Calculated properties

In2MnBiS6 [P-1, #2]; r²SCAN; electron occupation of the 6s subshell per bismuth atom: 2.0; VBM-referenced center of mass of the occupied Bi 6s partial DOS: -9.84 eV; electron occupation of the 6p subshell per bismuth atom: 2.1; electron occupation of the 3d subshell per manganese atom: 5.2; VBM-referenced center of mass of the occupied Mn 3d partial DOS: -3.12 eV; electron occupation of the 5s subshell per indium atom: 0.9
VF4 [P21/c, #14]; r²SCAN+U+rVV10; ΔE_hull: 0.0 meV/atom; mass per unit volume: 3.49 g cm⁻³ [measured: density = 3.15 g/cm³ (293 K, pyknometry)]
Ga4AgSr [Cmcm, #63]; r²SCAN; worst-axis resistivity scaling figure of merit ρ0 × λ: 24.6 ×10⁻¹⁶ Ω m²
In3Co2La3 [P-62m, #189]; r²SCAN; worst-axis resistivity scaling figure of merit ρ0 × λ: 77.3 ×10⁻¹⁶ Ω m²